a single Nb adatom on Cu(111) by RPBE (remark: the same calculation in r2SCAN+rVV10 missed its lab check on barriers) → Ed (hopping, easiest direction) 0.014 eV
isolated Mn adatom on Ti(0001) by DFT-PBEsol (remark: the same calculation in r2SCAN+rVV10 missed its lab check on barriers; a lower route may have been missed; the program warned about an electronic state; functionals disagree on its spin) → Ed (hopping, easiest direction) 0.136 eV